Computed values

H2 Mn1 Se2 (C2/m) by HSE06 -> calculated Eg 0.00 eV